Simulation summary

r2SCAN meta-GGA gives Zr(CN2)2 (P42/mnm) a net magnetization of 0.00 μB/atom.
r2SCAN meta-GGA gives MnCo3Al2 (P4/mmm) a net magnetization of 0.00 μB/atom.
r2SCAN+rVV10 gives KNaHfGeO5 (P21) a net magnetization of 0.00 μB/atom.
r2SCAN meta-GGA predicts that V15AlB16 (Pmm2) has a net magnetization of 0.00 μB/atom.